Simulation summary

* underdense amorphous InGaZnO4 of density 5.24 g/cm³, In atom (neighbours O at 2.04, 2.08, 2.09, 2.31, 2.41 and 2.44 Å; nearest metal Zn at 2.83 Å), pristine structure from quench run 4: r2SCAN (remark: not checked against measurements; a learned potential made the glass) In 1s BE shift (initial state only) vs. mean In BE of the defect-free film -0.25 eV